{"compound": "Cs2PdTeSe", "space_group": "Pmc21", "method": "HISS", "remark": "doubtful: the cell and its end members may not have kept one structure", "energy of mixing from Cs2PdTe2 and Cs2PdSe2 in the Pbam structure [meV/atom]": 8.306}
{"compound": "MoCoPt14", "space_group": "P4/mmm", "method": "r2SCAN", "lattice constant a [Å]": 5.516, "lattice constant c [Å]": 7.931}
{"compound": "(0 1 0)-oriented In2SnTeO8 surface", "space_group": "Cmmm", "system": "film thickness 7.0 Å", "method": "HSE06", "surface energy [J/m2]": 0.44}
{"compound": "(0001)-oriented MnNi3 surface", "space_group": "P63/mmc", "system": "film thickness 4.0 Å", "method": "PBEsol", "surface energy [J/m2]": 2.30}
{"compound": "(11-20)-oriented SrCaPtAl surface", "space_group": "R3m", "system": "film thickness 8.6 Å", "method": "LDA", "work function [eV]": 3.32}
{"compound": "(10-11)-oriented Ir4Rh surface", "space_group": "R-3m", "system": "film thickness 9.3 Å", "method": "mBEEF", "remark": "doubtful: it includes the strain energy of another functional's geometry", "surface energy [J/m2]": 3.05}
{"compound": "(1 0 0)-oriented K2HgSeTe surface", "space_group": "P21/m", "system": "film thickness 15.9 Å", "method": "LDA", "remark": "doubtful: it includes the strain energy of another functional's geometry", "surface energy [J/m2]": 0.15}
{"compound": "(1 0 1)-oriented Sr3Ca4 surface", "space_group": "I4/mmm", "system": "film thickness 9.0 Å", "method": "WC", "surface energy [J/m2]": 0.69}